Calculated properties

BaHSn [Cmcm, no. 63] by r2SCAN → r2SCAN resistivity of a square wire of width 8 nm at 300 K 46.7 μΩ cm